compound  symmetry  case  functional  remark  lowest principal value of the saddle's elastic dipole less the ground state's orientation average (positive if it expands the crystal) [eV]  middle principal value of the saddle's elastic dipole less the ground state's orientation average (positive if it expands the crystal) [eV]  highest principal value of the saddle's elastic dipole less the ground state's orientation average (positive if it expands the crystal) [eV]
zinc-blende InP  F-43m  La migration by the interstitial mechanism, path: the lowest for long-range travel, charge +3  PBEsol  a rival form or path lies close; the same calculation in r2SCAN missed its lab check  -5.3  -2.4  -1.2
WC-type TaN  -  vacancy-mediated arsenic diffusion on the nitrogen sublattice, path: the lowest for long-range travel within one plane  PBEsol  a rival form or path lies close; a doubtful electronic state; not checked against measurements  -1.9  1.0  10.4
α-quartz GeO2  P3121  Ga migration by the interstitial mechanism, path: the lowest for long-range travel along one line, charge +3  r²SCAN  a rival form or path lies close; not checked against measurements  -2.4  -1.8  2.6
cubic BAs  F4̄3m  interstitial phosphorus (Pᵢ) diffusion, path: the lowest for long-range travel, charge +1  r²SCAN  a rival form or path lies close; not checked against measurements  -15.1  -7.8  9.3
monoclinic ZrO2  P21/c  Co migration by the interstitial mechanism, path: the lowest for long-range travel within one plane, charge +3  PBEsol  a change of spin could lower the barrier; a rival form or path lies close; the supercell may bias an open shell's anisotropy; not checked against measurements  8.5  14.7  25.9
bromellite (BeO)  -  vacancy-mediated titanium diffusion on the beryllium sublattice, path: the lowest for long-range travel within one plane, charge 0  HSE06  a rival form or path lies close; not checked against measurements  -5.3  4.3  17.7
rutile SnO₂  P4₂/mnm  vacancy-mediated zirconium diffusion on the tin sublattice, path: the lowest for long-range travel, charge -4  PBEsol  not checked against measurements  -13.6  -8.0  10.0
anatase (TiO₂)  -  interstitial helium (Heᵢ) diffusion, path: the lowest for long-range travel, charge 0  PBEsol  not checked against measurements  -1.2  2.1  2.2
zinc-blende GaP  -  interstitial arsenic (Asᵢ) diffusion, path: the lowest for long-range travel, charge +1  PBEsol  a rival form or path lies close; not checked against measurements  -8.1  -1.6  6.5
zircon-type ZrSiO₄  -  interstitial helium (Heᵢ) diffusion, path: the lowest for long-range travel along one line, charge 0  r²SCAN  not checked against measurements  -1.1  -0.4  2.1
C-type Sc₂O₃  -  interstitial indium (Inᵢ) diffusion, path: the lowest for long-range travel, charge +1  PBEsol  a rival form or path lies close; not checked against measurements  7.1  9.7  13.9
c-In₂O₃  -  interstitial nickel (Niᵢ) diffusion, path: the lowest for long-range travel, charge +2  r²SCAN  the supercell may bias an open shell's anisotropy; not checked against measurements  1.1  9.4  10.9
theta-Al₂O₃  -  interstitial lanthanum (Laᵢ) diffusion, path: the lowest for long-range travel along one line, charge +3  PBEsol  a rival form or path lies close; not checked against measurements  -4.1  5.7  19.2
cubic Y₂O₃  Ia3̄  vacancy-mediated fluorine diffusion on the oxygen sublattice, path: the lowest for long-range travel, charge +3  PBEsol  the pair may not be bound; a rival form or path lies close; not checked against measurements  -2.0  3.3  6.4
c-BN  -  interstitial sulfur (Sᵢ) diffusion, path: the lowest for long-range travel, charge +2  r²SCAN  a change of spin could lower the barrier; a rival form or path lies close; not checked against measurements  -16.5  4.4  7.5
rock-salt ZrN  -  vacancy-mediated niobium diffusion on the zirconium sublattice, path: the lowest for long-range travel  PBEsol  a rival form or path lies close; not checked against measurements  2.2  9.3  27.5